Compound	System	Method	Remark	Deformation energy of the surface [eV]	Deformation energy of the adsorbate [eV]	Interaction energy of the deformed adsorbate and surface [eV]	Nonlocal dispersion term of the adsorption energy [eV]
AlMe2(OiPr) adsorbed on amorphous HfO2 with 6.7 F per nm²	coverage 0.84 per nm², intact	r²SCAN+rVV10	one small patch, and a learned potential made the glass; the surface is metastable, as it has a lower form	0.68	0.88	-4.40	-0.66